DFT results

- MgZrN2 [R-3m]: r²SCAN mass density 5.20 g/cc, signed distance to the hull of all other phases (positive above) 11 meV/atom, cohesive energy Ec 5.84 eV atom⁻¹
- SrSeF [C2/m]: r²SCAN+U mass density 4.69 g/cc, signed distance to the hull of all other phases (positive above) 101 meV/atom, electronic DOS g(EF) 0.14 per eV per atom
- Mg₂NiAl₃ [P6₃/mmc]: PBEsol mass density 3.23 g/cc, signed distance to the hull of all other phases (positive above) 40 meV/atom, electronic DOS g(EF) 0.32 per eV per atom
- Pd3GeO8 [R-3m]: r²SCAN mass density 5.76 g/cc, signed distance to the hull of all other phases (positive above) 45 meV/atom, cohesive energy Ec 3.99 eV atom⁻¹
- CaV₄O₉ [P4/n]: r²SCAN+U mass density 3.73 g/cc, signed distance to the hull of all other phases (positive above) 8 meV/atom
- Co₂Al₄O₉ [P3̄]: r²SCAN mass density 4.83 g/cc, signed distance to the hull of all other phases (positive above) 13 meV/atom, cohesive energy Ec 5.93 eV atom⁻¹
- KB4N4 [P-6m2]: r²SCAN+rVV10 mass density 1.43 g/cc, signed distance to the hull of all other phases (positive above) 54 meV/atom, cohesive energy Ec 6.23 eV atom⁻¹, electronic DOS g(EF) 0.10 per eV per atom
- CaNiCo2O6 [C2/m]: r²SCAN+rVV10 mass density 4.76 g/cc, signed distance to the hull of all other phases (positive above) -24 meV/atom, cohesive energy Ec 5.16 eV atom⁻¹
- Ba₃N [P6₃/mcm]: r²SCAN+rVV10 mass density 3.95 g/cc, signed distance to the hull of all other phases (positive above) -5 meV/atom, cohesive energy Ec 3.35 eV atom⁻¹, electronic DOS g(EF) 0.68 per eV per atom
- Os₂NBr₈ [C2/m]: rev-vdW-DF2 mass density 5.36 g/cc, signed distance to the hull of all other phases (positive above) 14 meV/atom, electronic DOS g(EF) 0.52 per eV per atom
- Hf₃B₂N₂ [R3̄m]: r²SCAN mass density 12.74 g/cc, signed distance to the hull of all other phases (positive above) 28 meV/atom, cohesive energy Ec 7.39 eV atom⁻¹, electronic DOS g(EF) 0.20 per eV per atom
- NbGaAl₄ [P6₃22]: r²SCAN mass density 4.67 g/cc, cohesive energy Ec 4.14 eV atom⁻¹, electronic DOS g(EF) 0.604 per eV per atom
- KNa₅V₂O₂S₆ [Pna2₁]: PBEsol mass density 2.28 g/cc, signed distance to the hull of all other phases (positive above) 11 meV/atom
- Mg2NiZnGeSi [Pmm2]: r²SCAN mass density 4.70 g/cc, signed distance to the hull of all other phases (positive above) 125 meV/atom, electronic DOS g(EF) 0.30 per eV per atom
- Ti₂FeNiSb₂ [I4̄2d]: LAK mass density 6.92 g/cc
- UOsTe [F4̄3m]: r²SCAN+rVV10 mass density 13.19 g/cc, signed distance to the hull of all other phases (positive above) 539 meV/atom, cohesive energy Ec 5.85 eV atom⁻¹, electronic DOS g(EF) 0.14 per eV per atom
- Ti₂O₂F [I4/mmm], spin polarization neglected: r²SCAN mass density 4.72 g/cc, cohesive energy Ec 6.25 eV atom⁻¹, electronic DOS g(EF) 0.475 per eV per atom
- Ti₃ON [Imm2], spin polarization neglected: r²SCAN mass density 5.15 g/cc, cohesive energy Ec 6.28 eV atom⁻¹, electronic DOS g(EF) 0.681 per eV per atom
- Ta₄W₃ [P6/mmm]: r²SCAN mass density 17.12 g/cc, signed distance to the hull of all other phases (positive above) 87 meV/atom, cohesive energy Ec 7.97 eV atom⁻¹, electronic DOS g(EF) 0.90 per eV per atom
- LSO (lutetium orthosilicate): r²SCAN mass density 7.42 g/cc, signed distance to the hull of all other phases (positive above) -10 meV/atom, cohesive energy Ec 7.06 eV atom⁻¹ [lab value: density = 7.4 g/cm³ (298 K, Ce-activated)]
- CsGeCl3 [P21/c]: r²SCAN+rVV10 mass density 3.22 g/cc, signed distance to the hull of all other phases (positive above) 11 meV/atom, cohesive energy Ec 3.34 eV atom⁻¹ [lab value: CsGeCl3 (hexagonal): density = 3.15 g/cm³ (298 K)]
- Pb₂TeS [Pmn2₁]: r²SCAN mass density 7.54 g/cc, signed distance to the hull of all other phases (positive above) 46 meV/atom, cohesive energy Ec 3.25 eV atom⁻¹
- CdMn₇In₁₆O₃₂ [Cm]: r²SCAN+U mass density 6.34 g/cc, signed distance to the hull of all other phases (positive above) 12 meV/atom
- Ir2Ga2Si [P-3m1]: PBEsol mass density 12.13 g/cc, signed distance to the hull of all other phases (positive above) 95 meV/atom, electronic DOS g(EF) 0.41 per eV per atom